Computed values

Crystal	Case	Functional	Remark	Mean reaction energy between zero coverage and this coverage [eV]	Average reaction energy from 5.3 per nm² to this coverage [eV]
initially bare monoclinic HfO2(-111), after replacing 6.9 O per nm² by 2 F each	reaction O(surface) + 2 HF(g) → 2 F(surface) + H2O(g), 1.31 nm² cell	HSE06//r²SCAN+rVV10	not checked against measurements	-1.64	-1.17